Computed values

Q: What does r2SCAN+rVV10 give for the reaction AsHC(CH3)3* → AsH* + H* + CH2C(CH3)2(g) (β-hydride elimination; the group's β H atom goes to a surface Sb atom that is three or more bonds from its site) at two bonded surface atoms (Ga-AsHC(CH3)3 and Sb-H) on otherwise clean (110)-oriented GaSb surface (1.58 nm² surface cell)?
A: The new H-Sb bond length in the product is 1.70 Å.